the reaction (CH3)2NNH2* → CH3N(CH2)NH2* + H* on Ru(0001) precovered with 1.3 dmpd per nm², 1.59 nm² cell, dmpd: 2,4-dimethylpentadienyl
functional: harmonic transition-state theory on r2SCAN+rVV10//rev-vdW-DF2
remark: the same calculation in rev-vdW-DF2 missed its lab check on clean surfaces' barriers; may be too fast, as any rise to the separated fragments isn't counted
log₁₀ of the forward rate constant k_f (s⁻¹) at 200 °C: 7.4
log₁₀ of the forward rate constant k_f (s⁻¹) at 300 °C: 8.3
log₁₀ of the forward rate constant k_f (s⁻¹) at 400 °C: 9.0